Computed values

compound & case & theory & remark & result \\
\hline
a-InGaZnO$_{4}$ & In atom (with a share of the trapped electrons; neighbours O at 2.06, 2.33, 2.33 and 2.45 Å; nearest metal Zn at 2.68 Å; 4.58 Å from the defect) at interstitial H (charge -1; as a hydroxyl; nearest metals Zn at 2.1 Å, Ga at 2.4 Å, In at 2.5 Å, Zn at 2.6 Å and Zn at 2.7 Å) & r2SCAN & a learned potential made the glass; metals trap two of the electrons, and in HSE06 such forms are almost never as stable as charge +1; includes a lasting rearrangement of the glass & change in atomic-sphere s occupancy Δn$_{s}$ (same atom, with the defect minus without) 0.16 \\
CH$_{3}$* + O* → CH$_{2}$* + OH* step on the (111) surface of Ni & - & r2SCAN+rVV10//rev-vdW-DF2 & the same calculation in rev-vdW-DF2 missed its lab check & reaction barrier referenced to the separately adsorbed reactants 1.25 eV \\